DFT results

FeRu<sub>3</sub>Ga<sub>2</sub> (P4/mmm, No. 123) | r2SCAN meta-GGA | B<sub>0</sub>: 230 GPa
GaVF<sub>4</sub> (C2/c, No. 15) | r2SCAN+U | B<sub>0</sub>: 37 GPa
La<sub>7</sub>Hf (Fm-3m, No. 225) | r2SCAN meta-GGA | B<sub>0</sub>: 28 GPa
Ca2AgRuO6 (R3) | r2SCAN meta-GGA | B<sub>0</sub>: 102 GPa
La<sub>2</sub>AlCrS<sub>6</sub> (P2<sub>1</sub>/c, No. 14) | r2SCAN meta-GGA | B<sub>0</sub>: 86 GPa
Ca<sub>8</sub>AuZn<sub>2</sub> (C2/m, No. 12) | r2SCAN meta-GGA | B<sub>0</sub>: 26 GPa
Ag5TeO4 (C2/m) | r2SCAN meta-GGA | B<sub>0</sub>: 95 GPa
Y<sub>6</sub>RhP<sub>2</sub>Se<sub>3</sub> (C2/m, No. 12) | r2SCAN meta-GGA | B<sub>0</sub>: 81 GPa
MgMn2Se3 (Immm) | r2SCAN meta-GGA | B<sub>0</sub>: 70 GPa
CaPtO3 (Cmcm) | r2SCAN meta-GGA | B<sub>0</sub>: 170 GPa
La<sub>2</sub>NiPd<sub>3</sub>Al<sub>2</sub> (P3m1, No. 156) | r2SCAN meta-GGA | B<sub>0</sub>: 88 GPa
SrPd<sub>2</sub>P<sub>2</sub> (P4/mmm, No. 123) | r2SCAN meta-GGA | B<sub>0</sub>: 100 GPa
Y<sub>2</sub>ScIn<sub>3</sub>Te<sub>6</sub> (C2/m, No. 12) | r2SCAN+rVV10 | B<sub>0</sub>: 34 GPa
Y<sub>6</sub>Cu<sub>5</sub>Al (Cmmm, No. 65) | r2SCAN meta-GGA | B<sub>0</sub>: 72 GPa
Zr<sub>3</sub>GeB (Cmcm, No. 63) | r2SCAN meta-GGA | B<sub>0</sub>: 132 GPa
Nb<sub>2</sub>Fe<sub>3</sub>Al (P6<sub>3</sub>/mmc, No. 194) | r2SCAN meta-GGA | B<sub>0</sub>: 164 GPa
cubic BaPbO<sub>3</sub> (Pm-3m, No. 221) | r2SCAN meta-GGA | B<sub>0</sub>: 121 GPa
Ta<sub>2</sub>FeRu<sub>5</sub>B<sub>2</sub> (P4/mbm, No. 127) | r2SCAN meta-GGA | B<sub>0</sub>: 290 GPa
Dy2Tc2O7 (Fd-3m) | r2SCAN meta-GGA | B<sub>0</sub>: 207 GPa
MnRh4Al5 (P4/mmm) | r2SCAN meta-GGA | B<sub>0</sub>: 176 GPa
scheelite-type BaWO<sub>4</sub> | r2SCAN meta-GGA | B<sub>0</sub>: 63 GPa; vs measured: bulk modulus = 57 GPa
6H-perovskite Ba<sub>3</sub>GdRu<sub>2</sub>O<sub>9</sub> | r2SCAN meta-GGA | B<sub>0</sub>: 126 GPa
Y<sub>2</sub>RhIr<sub>3</sub> (R-3m, No. 166) | r2SCAN meta-GGA | B<sub>0</sub>: 202 GPa
CdGa<sub>2</sub>Te<sub>2</sub>Se<sub>2</sub> (C2, No. 5) | r2SCAN+rVV10 | B<sub>0</sub>: 37 GPa
CaIrPtSi2 (P4/nmm) | r2SCAN meta-GGA | B<sub>0</sub>: 153 GPa
Ta<sub>2</sub>Nb<sub>5</sub>W (I4/mmm, No. 139) | r2SCAN meta-GGA | B<sub>0</sub>: 197 GPa
VNiIr (Cm) | r2SCAN meta-GGA | B<sub>0</sub>: 273 GPa
PdAlCrO<sub>6</sub> (P4<sub>2</sub>nm, No. 102) | r2SCAN meta-GGA | B<sub>0</sub>: 240 GPa
Li<sub>2</sub>MgBr<sub>4</sub> (Cmmm, No. 65) | r2SCAN meta-GGA | B<sub>0</sub>: 22 GPa
Ca<sub>4</sub>CuAl<sub>3</sub> (Pmm2, No. 25) | r2SCAN meta-GGA | B<sub>0</sub>: 34 GPa
Mg<sub>3</sub>Zr<sub>13</sub> (Amm2, No. 38) | r2SCAN meta-GGA | B<sub>0</sub>: 80 GPa
C<sub>4</sub>H<sub>10</sub>CuN<sub>12</sub> (P2<sub>1</sub>/c, No. 14) | r2SCAN+rVV10 | B<sub>0</sub>: 26 GPa